Computed values

Q: What does HSE give for HfTiSi (space group I4/mmm)?
A: The formation energy is -0.76 eV per atom.